DFT results

At the HSE06 level, the point defect W<sub>Hf</sub> in ZrHfO<sub>4</sub> (Pc) (net spin moment: 2 μB for charge -2, 1 μB for charge -3) (remark: one charge is never the lowest (negative U); the host also self-traps holes; such values missed their lab check) shows an emission width at 0 K (hole capture at charge -3) of 0.41 eV. At the DD-RSH-CAM level, As on Pb's site in Pb2ZrTiO6 (R3m) (on the 3a site with 9 O neighbours at a mean 2.77 Å) (remark: this charge state isn't settled) shows a distance from the As atom to its nearest neighbour, O (charge +3) of 1.74 Å, a displacement of the As atom from the lattice site (charge +3) of 1.96 Å, a distance from the As atom to its nearest neighbour, O (charge +1) of 1.79 Å, a displacement of the As atom from the lattice site (charge +1) of 0.63 Å, a distance from the As atom to its nearest neighbour, O (charge 0) of 1.78 Å and a displacement of the As atom from the lattice site (charge 0) of 0.64 Å. According to optB88-vdW//rev-vdW-DF2, the reaction CHCHCHCHCCHC* → CCHCHCHCCHC* + H* on Ni(111) (remark: the same calculation in rev-vdW-DF2 missed its lab check) has an activation barrier from the adsorbed reactant of 0.52 eV. At the PBEsol ΔSCF on r2SCAN+rVV10 geometries level, an O atom (bonded to C, and to Al of the surface; accepting an H bond from O) of intact adsorbed hexafluoroacetylacetone (enol) on pristine (0001) facet of α-phase Al<sub>2</sub>O<sub>3</sub> (at a coverage of 0.73/nm²) (remark: its lab check passed, but had no case like this; at best metastable, as a reacted form is lower; a bond of the surface opens) shows a core-level O 1s binding energy (from the vacuum level of the adsorbate-free surface, calibrated to one measured line) of 537.46 eV and a core-level O 1s binding-energy shift (relative to the substrate's own line) of 2.00 eV. At the r2SCAN+rVV10 level, bis(2,4-dimethylpentadienyl)ruthenium adsorbed on a full inhibitor layer of aniline (bound by aniline → C6H6N* + ½ H2; 1.9 per nm²), less one molecule per cell, on Ru (0001), bare (1.57 nm² supercell) (remark: not checked against measurements) shows a molecular adsorption energy (negative if bound) of -2.68 eV. At the HSE06 level, the point defect N<sub>O</sub> in B4 ZnO (charge +1, spin 1, about C1 symmetry, nucleus: O with 4 Zn at 1.96 to 1.98 Å, 3.14 Å from the atom with the most spin) (remark: this charge is never the stable one) shows an isotropic ¹⁷O hyperfine coupling a of -2.62 MHz, an axial ¹⁷O hyperfine coupling b (A∥ = a + 2b) of -3.09 MHz, a quadrupole coupling eQVzz/h of ¹⁷O of -0.51 MHz, a field-gradient asymmetry η of 0.71, a net spin on the atom (in its Voronoi cell) of 0.032 electrons and a net s spin on the atom (in its PAW sphere) of 0.001 electrons. At the HSE06 level, a Si atom (bonded to 3 O at 1.63 to 1.66 Å and 1 Si at 2.42 Å; 0.0 Å from the defect's centre; at the interface) at a Si dangling bond (backed by two O and one Si) (charge +1; at the interface) in a stack of atomistic model 2 of SiO<sub>2</sub> on the (001) surface of silicon (remark: one small model of the interface; the defect has rebonded away from its first site) shows an intrinsic-atomic-orbital (IAO) charge of Si (ground state) of 1.48 e. At the ωB97M-V//ωB97X-D3(BJ) level, the gas-phase dissociation SnH3(SiH3) → SnH3 + SiH3 (remark: not checked against measurements) shows a bond dissociation energy at 0 K of 2.85 eV. According to r2SCAN + transition-state theory with r2SCAN vibrations, Al<sub>3</sub>Pt<sub>2</sub> (P-3m1) (Al-rich by 0.2 at.%) (remark: this method missed its lab check on diffusion in compounds; a lower path may exist) has a Arrhenius activation energy at 300 °C of the net-transport (not tracer) diffusivity of whole formula units (along c) of 3.60 eV, a log10 of the net-transport (not tracer) diffusivity of whole formula units in cm²/s at 100 °C (along c) of -49.8, a log10 of the net-transport (not tracer) diffusivity of whole formula units in cm²/s at 300 °C (along c) of -32.9, a log10 of the net-transport (not tracer) diffusivity of whole formula units in cm²/s at 400 °C (along c) of -28.2, a prefactor of the net-transport (not tracer) diffusivity of whole formula units (along c) of 0.06 cm²/s and an activation volume of the net-transport (not tracer) diffusivity of whole formula units (along c) of 1.15 atomic volumes. At the HSE06 on r2SCAN geometries level, an In atom (bonded to 5 O and 1 H; to 6 O without the defect; 2.05 Å from the defect) at interstitial H (charge -1; as H on metal; nearest metals In at 1.8 Å, In at 2.0 Å, Ga at 3.3 Å, Ga at 3.4 Å and Ga at 3.5 Å) in amorphous InGaO_x (In/Ga = 3/1) (remark: such values missed their lab check, which had only other elements; a learned potential made the glass; usually not the lowest form at this charge; includes a lasting rearrangement of the glass) shows a quadrupole coupling C_Q of ¹¹⁵In of -139 MHz. According to scalar-relativistic r2SCAN, an isolated pair of neutral Na and Ni atoms (lowest electronic state found, classical scattering by the repulsive part of the potential, by centre-of-mass energy) (remark: not checked against measurements) has a momentum-transfer cross section (at 100 eV) of 2.66 Å², a momentum-transfer cross section (at 300 eV) of 1.55 Å², a momentum-transfer cross section (at 1000 eV) of 0.729 Å² and a momentum-transfer cross section (at 3000 eV) of 0.337 Å². According to optB88-vdW//r2SCAN+rVV10, the reaction Ru(EtCp)2 → C14H17Ru* + H* (by C-H scission; Ru(EtCp)2 = bis(ethylcyclopentadienyl)ruthenium) at a full inhibitor layer of diethyl sulfide (bound by Et2S → C4H9S* + ½ H2; 2.7 per nm²) on bare Cu(111) (1.48 nm² cell) (remark: not checked against measurements; an unconfirmed saddle; the inhibitors move aside, over an unknown barrier) has a transition-state energy (relative to the separated reactants) of 1.04 eV, an activation barrier (from the adsorbed state) of 1.90 eV and a shift of the transition-state energy by the inhibitor (inhibited less uninhibited surface, each at its best site) of 0.86 eV. At the r2SCAN level, interstitial Mo in cubic BAs (F-43m) shows a Bader charge of the Mo atom (defect charge +2) of 0.69 e, a Bader charge of the Mo atom (defect charge +1) of 0.62 e and a Bader charge of the Mo atom (defect charge 0) of 0.52 e. According to r2SCAN+rVV10, the band of the bend of OH bonded to two Hf (the 3rd highest in wavenumber of 3 such; 2 modes per cell) at the reacting site before the step O-H* + SiMe3(NMe2) → O-SiMe3* + HNMe2 on hydroxylated m-HfO<sub>2</sub>(001) with 7.6 bridging OH/nm² (cell area 1.1 nm²) (remark: not checked against measurements; less sure, as it couples to atoms that were held) has an infrared intensity (per cell, field normal to the surface) of 45 km/mol. At the ωB97M-V//ωB97X-D3(BJ) level, the gas-phase ion-pair formation e⁻ + SnMe3(NHMe) → SnMe3⁻ + NHMe⁺ (rearranged) + e⁻ (remark: not checked against measurements) shows a thermochemical threshold energy at 0 K of 7.35 eV. According to r2SCAN, the Σ25 (534)[11-2] symmetric tilt grain boundary in CsCl-type RhAl (remark: not checked against measurements) has a work of separation of 3.16 J/m². At the ωB97M-V//ωB97X-D3(BJ) level, gaseous MnH2 (name: manganese dihydride) shows a ground-state spin multiplicity of 6. According to PBEsol, randomly placed interstitial H atoms in NiSi2 (Fm-3m) (12.1 per 100 lattice sites) (remark: many defects may have changed form on relaxing; not fully relaxed) has a density of 4.75 g/cm³ and a volume change from the perfect crystal with as many sites (uncertain by 0.5 points or more) of 2.7 %. According to transition-state theory on r2SCAN+rVV10, tetraisopropoxohafnium adsorbed on β-Si3N4(0001) with 6.0 OH and 6.0 NH per nm² (1.50 nm² cell, gas at 10 Pa) (remark: not checked against measurements; the slab has a lower form) has a log10 of the equilibrium fractional coverage by the intact molecule, ignoring reactions (250 °C) of -1.9. At the r2SCAN level, P6_3mc AlN ((0001)-oriented film, -3% biaxial strain) (remark: not checked against measurements) shows a longitudinal sound speed along c at open circuit of 11.91 km/s. At the PBEsol on r2SCAN+rVV10 geometries level, a shorted metal-ferroelectric-metal structure of Pca2_1 ZrO<sub>2</sub>(111) with Ti(0001) as top and bottom electrodes (6 cation planes thick, hcp Ti strained to fit the film, single domain, polarization counted from cubic fluorite) (remark: not checked against measurements; the electrode is strained by up to 7.4%; an electrode reconstructed; an interface reacted) shows an out-of-plane electric field in the film (negative if it opposes the polarization) of 0.5 MV/cm. According to HSE06, the point defect Mn<sub>Si</sub> in diamond cubic Si (lowest-energy configuration for each charge state) (remark: it may have changed its form) has a change in formation energy at +1% strain under uniaxial stress along [110] in the most favourable orientation (charge 0) of -81 meV. At the CCSD(T)//ωB97X-D3(BJ) level, S⁻ formation from gaseous MoSCl by electron-induced ion-pair dissociation, leaving MoCl⁺ (remark: not checked against measurements; some of this molecule's thresholds have a large triples correction) shows a thermochemical threshold energy at 0 K of 10.62 eV. According to ωB97M-V/C-PCM//B3LYP-D4, aqueous Ge-Si scission with HF as the etching species (GeH(SiH<sub>3</sub>)F-SiH<sub>3</sub> cluster for SiGe) (3 additional explicit water molecules, 1 M etchant, associative mechanism) (remark: this method missed its lab check; ωB97M-V's barriers for Ge and SiGe are far above those from measured etch rates) has a Gibbs energy barrier at 25 °C (largest rise from the reactants or any minimum reached first) of 165.1 kJ/mol and a log10 of the Eyring rate per bond in s⁻¹ (25 °C, 1 mol/L of etchant) of -16.1. According to B2GP-PLYP-D3(BJ)//ωB97X-D3(BJ), the BCl(NH<sub>3</sub>) + Cl channel of gas-phase BCl<sub>2</sub>(NH<sub>3</sub>) dissociation (remark: not checked against measurements) has a bond dissociation energy at 0 K of 4.35 eV. According to RPBE//rev-vdW-DF2, the decomposition of the MoCl adsorbate to Mo and Cl adatoms on molybdenum (110) (remark: this method puts whole depositions too far uphill) has a reaction energy (each species adsorbed separately) of -0.19 eV. At the r2SCAN level, an O atom (bonded to 1 In, 1 Ga and 2 Zn; 2.90 Å from the defect) at an O vacancy holding two H (charge 0; as two H on metals; the missing O was bonded to 4 In; nearest metals In at 2.1 Å, In at 2.2 Å, In at 2.6 Å, In at 2.6 Å and In at 3.3 Å) in amorphous oxide with a metal composition of In:Ga:Zn = 4:2:3 (remark: not checked against measurements; a learned potential made the glass; with the core hole its sign may differ) shows an initial-state O 1s binding-energy shift (relative to its element's mean in the defect-free film) of -0.04 eV and an initial-state O 1s binding-energy shift (relative to the same atom without the defect) of 0.12 eV. According to LAK on r2SCAN geometries, a Ga atom (neighbours O at 1.91, 1.92 and 1.93 Å; H at 1.73 Å; nearest metal Zn at 2.61 Å; 1.73 Å from the defect) with the most spin in its sphere at an O vacancy holding one H (charge 0; as H on metal; the missing O was bonded to 2 Ga and 1 Zn; nearest metals Ga at 1.8 Å, Zn at 2.0 Å, Ga at 2.4 Å, Zn at 2.5 Å and Zn at 3.1 Å) in amorphous oxide with a metal composition of In:Ga:Zn = 1:3:6 (remark: not checked against measurements; a learned potential made the glass; it may ionize in a larger cell; the isotropic part lacks core polarization; this form is never the stable one in HSE06) has an isotropic ⁶⁹Ga hyperfine coupling of 1073 MHz, a principal ⁶⁹Ga hyperfine value (smallest in size) of 1010 MHz, a principal ⁶⁹Ga hyperfine value (middle in size) of 1015 MHz and a principal ⁶⁹Ga hyperfine value (largest in size) of 1195 MHz. According to r2SCAN, Si_Sc at the Al<sub>3</sub>Sc(111)//Ru(0001) CSL interface (substituting on the most open Sc site, one solute atom per 0.87 nm², matched at 3:13 surface cells, rotated by 16.1°, Ru strained by 2.7% and 2.7%) (remark: not checked against measurements; an idealized interface, with no sites tried inside the Ru) has a segregation energy from a substitutional site in bulk Al3Sc (negative if bound) of -0.40 eV. According to r2SCAN, one H substituting for O in amorphous In-Ga-Zn oxide (In:Ga:Zn = 1:1:2) (remark: a learned potential made the glass; not checked against measurements) has a standard deviation over sites of the reaction energy per H of filling the vacancy from H2 gas (charge 0 when empty and +1 when filled, Fermi level at the conduction band minimum) of 0.33 eV and a standard deviation over sites of the reaction energy per H of filling the vacancy from H2 gas (charge +2 when empty and +1 when filled, Fermi level at the conduction band minimum) of 0.46 eV. According to DD-PBE0, a substitutional nitrogen impurity (N_O) in amorphous In-Ga-Zn-O of composition In:Ga:Zn = 5:1:3 (parent site O, CN = 4: Zn (2.10 Å), In (2.10, 2.12, 2.33 Å)) (remark: a learned potential made the glass; not checked against measurements, and a related check on crystals missed; one site in one model) has a transition level below conduction band (+1/-1) of 1.29 eV and a transition level above valence band (+1/-1) of 1.71 eV. At the ωB97M-V/SMD//B3LYP-D4 level, the aqueous cleavage of the Si-N bond of SiF3-NHSiH3 (a cluster model of silicon nitride) by HF2⁻ with NH4⁺ (3 further explicit waters, etchant at 1 mol/L, its parts already together, associative path) (remark: this method missed its lab check; no saddle was found, so a constrained structure stands in for it) shows an electronic energy of the fourth transition state relative to the separated reactants (Si-N breaks) of -105.4 kJ/mol.